RPBE gives a lone Ru adatom at a square-microfaceted A step on Ir(111) (remark: functionals disagree on its spin) a total-energy difference, adatom at the base of the step minus adatom on the terrace of -1.306 eV. ωB97M(2) with measured sublimation enthalpies gives the reaction Ru(C6H6)(tmm)(g) + 4 CH3CH(CH3)OH(g) → Ru(s) + 4 CH3C(CH3)O(g) + 5 C2H4(g) (tmm: trimethylenemethane) (remark: the same calculation in ωB97M-V missed its lab check) a Δ_rH(298 K) of 2.61 eV. PBE0-D3(BJ)//ωB97X-D3(BJ) predicts that gaseous V(O)H2 (name: dihydridooxovanadium) (remark: not checked against measurements) has an IE_v of 9.54 eV, an adiabatic ionization energy (rearranged cation) of 7.34 eV, an EA_vert of 1.16 eV, an adiabatic electron affinity of 2.00 eV and a vertical detachment energy (VDE) of the anion of 2.26 eV. r2SCAN on rescaled PBEsol geometries predicts that a free-standing (0001) nanofilm (thickness 0.79 nm) of Co in P6₃/mmc, no. 194 ([112̄0] transport, 4 ML slab, 300 K) (remark: not checked against measurements; a lower magnetic state may have been missed) has a Sharvin conductance per width G_Sh/W at a Fermi-level offset of -0.2 eV of 10.8 G₀/nm, a Sharvin conductance per width G_Sh/W at a Fermi-level offset of -0.1 eV of 10.8 G₀/nm, a Sharvin conductance per width G_Sh/W at a Fermi-level offset of +0.1 eV of 10.7 G₀/nm and a Sharvin conductance per width G_Sh/W at a Fermi-level offset of +0.2 eV of 11.2 G₀/nm. LAK on r2SCAN+rVV10 geometries predicts that 2H-stacked WSe₂ (P63/mmc) in which arsenic substitutes for 2.08% of the selenium atoms (impurity density 6.7×10²⁰ cm⁻³) (layered bulk, periodic dopants (q = 0), undoped r2SCAN+rVV10 cell, w/o SOC) (remark: not checked against measurements) has a number of valence-band holes per acceptor of 1. CCSD(T)//ωB97X-D3(BJ) gives the gas-phase dissociative ionization e⁻ + SiHFCl2 → SiHFCl⁺ + Cl + 2 e⁻ (remark: not checked against measurements) a thermochemical threshold at 0 K of 12.89 eV. PBEsol + Boltzmann transport with a constant relaxation time gives eta-Zn₂Mg in P6₃/mmc, no. 194 (structure optimized with r2SCAN) (remark: the same calculation in r2SCAN missed its lab check on Hall coefficients for a constant mean free path; a component's sign depends on the scattering that is assumed) a weak-field ordinary Hall coefficient at 295 K with the magnetic field along the a axis of 6.66 ×10⁻¹⁰ m³/C, a weak-field ordinary Hall constant at 295 K for a c-axis field (positive if hole-like) of 2.53 ×10⁻¹⁰ m³/C and an ordinary R_H at 295 K (low-field limit, directional average, negative if electron-like) of 5.28 ×10⁻¹⁰ m³/C. HSE06 hybrid DFT gives an O vacancy near the interface of amorphous SiO2 on amorphous InGaZnO4 (3.3 Å into the amorphous InGaZnO4 from interface 1, at a site bonded to 1 Ga + 1 In + 2 Zn, Fermi level at the VBM of amorphous InGaZnO4, against O2 molecules) (remark: one site in one model; includes a wider rearrangement of the stack; not checked against measurements) a formation energy (q = +1) of 0.77 eV and a formation energy (q = 0) of 3.44 eV. PBEsol ΔSCF on r2SCAN+rVV10 geometries gives a Ga atom (in C6H19GaHfN3O2; bonded to 2 O, and to 2 O of the surface) of the adsorbed product of the step Ga-O-H* + Hf(NMe2)4 → Ga-O-Hf(NMe2)3* + HNMe2 (earlier: GaMe3 binds at O-H and loses Me as CH4, then H2O replaces the grafted group's Me with OH, releasing CH4 (twice)) on α-cristobalite SiO2(101) with 4.9 single silanols per nm² (coverage 0.61 per nm²) (remark: not checked against measurements; the product may have lower forms) a chemical shift of the Ga 2p3/2 binding energy referenced to Ga bonded to 3 C in trimethylgallium (TMG) vapor of 0.46 eV. HSE06 hybrid DFT gives Ta on Hf's site in HfO2 in P42/nmc (remark: this charge state isn't settled) a minimum Ta–O interatomic distance in charge state +1 of 1.94 Å, a displacement of Ta from the lattice site in charge state +1 of 0.00 Å, a minimum Ta–O interatomic distance in charge state 0 of 2.01 Å, a displacement of Ta from the lattice site in charge state 0 of 0.01 Å, a minimum Ta–O interatomic distance in charge state -1 of 2.14 Å and a displacement of Ta from the lattice site in charge state -1 of 0.00 Å. HSE06 on r2SCAN geometries gives an O atom (neighbours Ga at 1.82 Å (which has 4 O), Ga at 1.88 Å (3 O), Zn at 1.94 Å (4 O); 2.79 Å from the defect) at an O vacancy holding one H (charge +1; as H on metal; the missing O was bonded to 2 Ga and 2 Zn; nearest metals Ga at 1.8 Å, Ga at 2.3 Å, Zn at 2.3 Å, Zn at 2.5 Å and Zn at 3.2 Å) in a-In–Ga–Zn–O with cation ratio In:Ga:Zn = 1:3:6 (remark: such values missed their lab check; a learned potential made the glass) a ¹⁷O quadrupolar coupling constant C_Q of 5.45 MHz and an electric field gradient asymmetry parameter of 0.61. detailed balance with unit sticking on r2SCAN+rVV10//rev-vdW-DF2 predicts that NbBr₅(ads) on NbSi₂(101̄2) with Si termination (remark: the same calculation in rev-vdW-DF2 missed its lab check on binding energies; some starts fell apart, so it may be short-lived) has a base-10 logarithm of the desorption rate constant in s⁻¹ at 200 °C of -12.7, a base-10 logarithm of the desorption rate constant in s⁻¹ at 300 °C of -7.4 and a base-10 logarithm of the desorption rate constant in s⁻¹ at 400 °C of -3.7.